Simulation summary

Q: What does HSE give for Ta2Rh2In (I4/mmm)?
A: The density of states within about 0.2 eV of the Fermi level is 0.479 states/eV per atom.